DFT results

PBE run on Hf2Ti3C5 (R-3m) finished: a-axis lattice constant = 3.167 angstrom, unit cell dimension c = 38.56 angstrom
PET-MAD-S 1.6 (machine-learned potential) run on Si5Ge2CSn2 (Imm2) finished: volume per atom = 20.9 Å3/atom
BLYP run on rock-salt titanium nitride (Fm-3m), (110) face, film thickness 10.5 Å finished: E_vac − EF = 2.98 eV; vs observed: TiN (Fm-3m): work function 3.75 eV
PBE run on Hf2GaSi (Pmn2_1), (100) face, film thickness 3.7 Å finished: density of electronic states g(E) within roughly 0.2 eV on either side of the Fermi level = 1.105 states/eV per atom
r²SCAN run on KAgSb2S4 (C2), (100) face, film thickness 10.2 Å finished: surface energy per unit area = 0.18 J m-2
PBEsol run on HfZr2TiO8 (I-4), neutral Hf antisite on the Zr site (Hf(Zr)) (8-fold site), 24-atom supercell finished: avg. 1NN radial relaxation around the defect (+ outward, − inward) = -0.015 angstrom, greatest distance moved by any host atom = 0.021 angstrom
PET-OMAD-S (machine-learned potential) run on TiMoN2 (P-6m2) (remark: without LO-TO splitting) finished: maximum zone-center phonon frequency (no LO-TO splitting) = 650 cm-1
WC run on terbium nitride (TbN) (Fm-3m) finished: magnetization M = 3.03 μB/atom; vs observed: saturation moment per atom 3.15 μB (0 K)
HSE03 run on bismuth telluride (Bi2Te3) (R-3m) finished: calculated bandgap = 0.45 eV; vs observed: band gap 0.15 eV (300 K)
HSEsol run on SnSi5 (P3m1), (11-20) face, H-terminated 5.9 Å slab finished: calculated bandgap = 2.07 eV
PBE run on Al6As2PSb3 (Cm) (remark: doubtful: it includes the strain energy of another functional's geometry) finished: formation enthalpy = -0.30 eV/atom
PBEsol run on RbAuO2 (Cmcm), (100) face, film thickness 4.7 Å finished: ionization potential (IP) = 3.26 eV